{"formula": "TaWMoC3", "sg": "R3, no. 146", "xc": "HSE06", "volume [Å³ per atom]": 11}
{"formula": "layered LiMoO2", "sg": "R-3m", "case": "at 6 GPa", "xc": "LDA", "density of states within about 0.2 eV of the Fermi level [states/eV per atom]": 0.229, "mean Fermi velocity [10⁵ m/s]": 6.862}
{"formula": "chalcopyrite silver gallium ditelluride", "case": "-2.25% strain applied along the [110] axis", "xc": "HSE06", "remark": "without LO-TO splitting", "top optical phonon [cm⁻¹]": 206}
{"formula": "In2Ga6Se7S", "sg": "P3m1, no. 156", "case": "under biaxial strain of +1% in the (0001) plane", "xc": "HSE06+D3(BJ)", "volume [Å³ per atom]": 25}